formula  symmetry  system  method  defect formation energy [eV]
W₂NbTaC₄  P3m1, no. 156  neutral V_C defect (next to 3 Nb and 3 W), 32-atom supercell, elemental reference states  PBEsol  0.64